Formula; Case; Functional; Remark; E_f(Zn_Ti) with respect to solid Zn and Ti [eV]; E_segr from a like site at 4.6 Å depth to this site (negative if exothermic) [eV]
Zn in place of one Ti atom 2.8 Å below the Si/Ti-terminated C54-TiSi2(131) surface; axes a < b < c; BEEF-vdW on rescaled rev-vdW-DF2 geometries; the same calculation in rev-vdW-DF2 missed its lab check on pure metals; 3.38; 0.23